First-principles data

Within RS-DDH, K6OSI2 (No. 225) is found to have a calculated minimum direct energy gap of 3.549 eV.
BeZn3Se3Te (P3m1) was studied in HSE06, where its calculated minimum direct energy gap equals 1.725 eV.
Ga4Se3S (No. 8) was studied in DD-r²SCANH, where its calculated minimum direct energy gap equals 2.429 eV.
Pb4Cd2Se5Te (No. 164) (+1.5% biaxial strain in (0001), no Poisson relaxation) was studied in PBEsol, where its calculated minimum direct energy gap equals 0.324 eV.
AlBN2 (No. 31) ((100) plane strained biaxially by +2%) was studied in DD-RSH-CAM, where its calculated minimum direct energy gap equals 6.841 eV.
KAsF4 (No. 5) (+1.5% biaxial strain in (001), no Poisson relaxation) was studied in HISS, where its calculated minimum direct energy gap equals 7.166 eV.
RbKAgAs (No. 11) was studied in r²SCAN+D3(BJ)-ATM, where its calculated minimum direct energy gap equals 1.522 eV.
CdZrO3 (No. 62) (at the lattice parameters of CaZrO3) was studied in GW (G0W0@r²SCAN), where its calculated minimum direct energy gap equals 3.783 eV.
KAuC2 (P4/mmm) was studied in GW (G0W0@HSE06), where its calculated minimum direct energy gap equals 4.088 eV.
Within HSE06, PtAs2 (Pa-3) is found to have a calculated minimum direct energy gap of 1.531 eV.
Within LDA, AlGa2P2Sb (No. 8) ((100) plane strained biaxially by -1%) is found to have a calculated minimum direct energy gap of 0.722 eV.
monoclinic WO3 (P21/c) (at 5 GPa) was studied in HISS+SOC, where its calculated minimum direct energy gap equals 3.908 eV. In experiments on WO3 (P21/c) at ambient pressure, the smallest direct gap is 3.5 eV (direct optical gap, photoelectrochemical).
Sr2SeTe (No. 160) was studied in ωB97X, where its calculated minimum direct energy gap equals 7.243 eV.
RbAuSe (No. 63) (at the lattice parameters of CsAuSe) was studied in HSE06@PBE, where its calculated minimum direct energy gap equals 2.762 eV.
Ga4Al3P7 (No. 160) (at the lattice parameters of Ga4Al3As7) was studied in HISS, where its calculated minimum direct energy gap equals 2.618 eV.
Within DD-r²SCANH, BeZnSeTe (No. 25) (uniaxial strain ε = +0.5% along [001]) is found to have a calculated minimum direct energy gap of 2.619 eV.